Calculated properties

| crystal | symmetry | theory | remark | energy relative to the I4mm structure [meV/atom] |
|---|---|---|---|---|
| NaCl-type SnP | - | BLYP | doubtful: it includes the strain energy of another functional's geometry | 31.24 |
| Pb2ZrTiO6 | R3m | rSCAN | doubtful: it includes the strain energy of another functional's geometry | -0.13 |